We ran B2GP-PLYP-D3(BJ)//ωB97X-D3(BJ) on the gas-phase dissociative electron attachment e⁻ + Sn(allyl) → Sn + allyl⁻ (remark: not checked against measurements; an atom's spin-orbit lowering may be too small) and found that its thermochemical threshold energy at 0 K is 1.64 eV. We ran r2SCAN+rVV10 on atomic N adsorbed on a free monolayer of MoS2, with one top S in 16 missing (adsorbate density 0.72 nm^-2) and found that its shortest bond from adsorbate N to surface Mo is 2.00 Å. When SiClI on the Si-terminated (111) surface of CoSi2 is calculated with r2SCAN+rVV10//rev-vdW-DF2 (remark: the same calculation in rev-vdW-DF2 missed its lab check), the formation energy (against HCl(g), SiH4(g), HI(g) and H2(g)) is -2.68 eV. We ran r2SCAN on an O atom (bonded to 1 In, 1 Ga and 1 Zn; 3.54 Å from the defect) at an O vacancy (charge 0; the missing O was bonded to 3 In and 1 Zn; nearest metals Zn at 1.7 Å, In at 1.8 Å, In at 2.2 Å, In at 2.6 Å and Zn at 3.5 Å) in amorphous InGaZnO_x (In/Ga/Zn molar ratio 2/1/1) (remark: not checked against measurements; a learned potential made the glass; with the core hole its sign may differ) and found that its initial-state O 1s binding-energy shift (relative to its element's mean in the defect-free film) is 0.15 eV and its initial-state O 1s binding-energy shift (relative to the same atom without the defect) is 0.10 eV. We ran B2GP-PLYP-D3(BJ)//ωB97X-D3(BJ) on gaseous MoOBr3⁻ (triplet, anion of: tribromooxomolybdenum) (remark: the singlet is spin-contaminated, so the true gap is probably about twice this) and found that its electronic energy of the singlet relative to the triplet is 0.28 eV. We ran ωB97M-V on a saddle from the learned potential OrbMol-v2 on the reaction of IrF6 with HCl to form IrClF5 and HF in the gas phase (remark: not checked against measurements; DFT didn't confirm this saddle; strong spin-orbit coupling is left out) and found that its transition-state electronic energy relative to the separated reactants (quartet path, step 1 of 2) is 26.9 kJ/mol. We ran rev-vdW-DF2 on Magnéli phase Ti5O9 (remark: open d shells are described poorly without a U) and found that its shortest O-O distance is 2.594 Å, its shortest O-Ti distance is 1.863 Å and its shortest Ti-Ti distance is 2.804 Å. When the F-N pair (F(i)–N(O)) in IGZO (P2/m) (cation-ordered structure, lowest-energy configuration for each charge state) is calculated with HSE06 (remark: the pair may not be bound; the supercell may bias an open shell's anisotropy; not checked against measurements), the slope of the formation energy with tensile biaxial strain in the (001) plane (charge -1, Fermi level at the valence band top) is -186 meV/% and the slope of the formation energy with tensile strain under uniaxial stress along [100] (charge -1, Fermi level at the valence band top) is -36 meV/%. We ran B2GP-PLYP-D3(BJ)//ωB97X-D3(BJ) on the gas-phase dissociative electron attachment e⁻ + SnMe(OH) → SnMe + OH⁻ (remark: not checked against measurements) and found that its thermochemical threshold energy at 0 K is 2.20 eV. We ran binary-encounter-Bethe (BEB) theory on Hartree-Fock orbitals with an ωB97M-V threshold on gaseous Me2C=CH2 (name: isobutene) (remark: not checked against measurements) and found that its electron-impact ionization rate coefficient (Maxwellian electrons, kT = 2 eV) is 2.4e-16 m³/s, its electron-impact ionization rate coefficient (Maxwellian electrons, kT = 3 eV) is 1.9e-15 m³/s, its electron-impact ionization rate coefficient (Maxwellian electrons, kT = 5 eV) is 1.2e-14 m³/s and its electron-impact ionization rate coefficient (Maxwellian electrons, kT = 10 eV) is 6.7e-14 m³/s. We ran PBE0-D3(BJ) on the gas-phase reaction GeH2I2 → GeH2I + I and found that its bond dissociation enthalpy at 298 K is 260.9 kJ/mol and its reaction entropy at 298 K and 1 bar is 138 J/(mol K). We ran r2SCAN with semicore states on an In atom (bonded to 5 O at 2.06 to 2.29 Å) in amorphous InGaZnO_x (In/Ga/Zn molar ratio 3/1/2) (defect-free, melt-quenched sample 1) (remark: such values missed their lab check, which had only other elements; a learned potential made the glass) and found that its quadrupole coupling C_Q of ¹¹⁵In is -264 MHz. When the vacancy-mediated Ta self-diffusion jump in tantalum disilicide (P6_222) (jump vector (0.5, 0, -0.33) in fractional coordinates, jump length 3.24 Å) is calculated with RPBE + a wind-force scattering model (remark: the same calculation in r2SCAN missed its lab check; its sign is often wrong in transition metals), the electron-wind coefficient K, the wind's effective charge times the resistivity (negative if pushed along the electron flow) (current along the jump) is -396 μΩ cm. We ran HSE06 on N on O's site in α-Al2O3 (R-3c) (charge 0, spin 1/2, about C2 symmetry, nucleus: Al with 5 O at 1.84 to 2.02 Å and 1 N at 2.02 Å, 2.02 Å from the atom with the most spin, mean of 2 alike) and found that its net spin on the atom (in its Voronoi cell) is 0.012 electrons, its net s spin on the atom (in its PAW sphere) is 0.001 electrons, its net p spin on the atom (in its PAW sphere) is 0.004 electrons and its net d spin on the atom (in its PAW sphere) is 0.003 electrons. We ran r2SCAN with a full core hole on an O atom (neighbours Ga at 1.85 Å (which has 4 O), Ga at 1.85 Å (4 O), Ga at 2.04 Å (6 O); 2.68 Å from the defect) at an O vacancy (charge +2; the missing O was bonded to 2 In and 1 Ga; nearest metals In at 2.4 Å, Ga at 2.6 Å, Ga at 2.8 Å, In at 3.0 Å and Ga at 3.2 Å) in amorphous InGaZnO_x (In/Ga/Zn molar ratio 1/2/1) (remark: such values missed their lab check; a learned potential made the glass) and found that its shift of the onset of the O K-edge absorption (relative to the same atom without the defect) is 0.20 eV and its shift of the centroid of the O K-edge absorption (relative to the same atom without the defect) is -0.14 eV. When an unsupported 5-cation-layer (111) slab cleaved from ferroelectric o-HfO2 (Pca21) (polar axis c, in-plane lattice relaxed, with areas as cut, with 1 × (OH⁻ added on the positive face and H⁺ added on the negative face) per 45 Å² cell) is calculated with r2SCAN+rVV10 (remark: not checked against measurements), the mean bond length of O bound to 2 cations (at the polarization's negative face) is 1.98 Å, the mean Bader charge of O bound to 2 cations (at the polarization's negative face) is -1.27 e, the mean bond length of O bound to 3 cations (at the polarization's negative face) is 2.13 Å, the mean Bader charge of O bound to 3 cations (at the polarization's negative face) is -1.33 e, the mean bond length of O bound to 4 cations (at the polarization's negative face) is 2.16 Å and the mean Bader charge of O bound to 4 cations (at the polarization's negative face) is -1.33 e. We ran rev-vdW-DF2 on the reaction SiHCl3* → SiCl3* + H* on Si-terminated NiSi2(111) (remark: not checked against measurements) and found that its reaction energy (each species adsorbed separately) is -0.80 eV. We ran HSE06-D3(BJ) on r2SCAN+rVV10 geometries on one Ar atom on free-standing monolayer 1H-MoS2 with one Mo vacancy (physisorbed) and found that its theoretical gap between the filled and empty levels at Γ (in a periodic sheet of 80 atoms) is 0.90 eV. When interstitial Cu in α-As2Te3 (C2/m) is calculated with DD-RSH-CAM (remark: this charge state isn't settled), the distance from the Cu atom to its nearest neighbour, As (charge +1) is 2.46 Å. We ran r2SCAN on the (501) symmetric tilt boundary about the [010] axis in β-phase Sn (remark: not checked against measurements; r2SCAN puts another bulk phase lower; a lower structure may exist; may depend on the cell's size) and found that its work of separation is 0.78 J/m². We ran transition-state theory on r2SCAN-D4//PBE0-D3(BJ) on the gas-phase reaction GaMe2(iPr) → GaHMe2 + propene (remark: not checked against measurements) and found that its log10 of the high-pressure rate constant in s⁻¹ (200 °C) is -2.2, its log10 of the high-pressure rate constant in s⁻¹ (300 °C) is 0.4 and its log10 of the high-pressure rate constant in s⁻¹ (400 °C) is 2.3. When Lu3Ir2Ge3 (Cmcm) (r²SCAN geometry, a < b < c setting) is calculated with r2SCAN + SOC, the ballistic conductance per area (across the (111) plane) is 0.345 ×10¹⁵ S/m². When La11Ni4In9 (Cmmm) (DFT-r2SCAN optimised structure, c0 < a0 < b0) is calculated with LAK, the ballistic conductance per area (across the (111) plane) is 0.336 ×10¹⁵ S/m². When the reaction Si-C + H2O → Si-OH + H-C of one molecule with one Si-C bond in a-SiC:H with 42 at.% H (modeled as Si40C44H60) (attack at Si in 4-fold C coordination, breaking a typical 1.88 Å bond to C, which has 2 H and 2 Si nearest neighbors and bond angles of 107°, 108° and 111° with that bond) is calculated with r2SCAN on r2SCAN+rVV10 geometries (remark: the same calculation in r2SCAN+rVV10 missed its lab check on reaction energies; the glass is a bond-switching model), the reaction energy (from the free gas and the empty glass, negative if favourable) is 0.67 eV.